Computed values

* TS of the protolysis RhH(PF3)4(g) + HCl(g) → RhCl(PF3)4(g) + H2(g), singlet reaction channel: ωB97X-D3(BJ) bond-breaking Rh···H distance 1.77 Å, Rh–H Mayer BO (bond being broken) 0.46, bond-breaking H···Cl distance 1.79 Å, H–Cl Mayer BO (bond being broken) 0.27, bond-forming Rh···Cl distance 3.28 Å, Mayer bond order of the forming Rh-Cl bond 0.14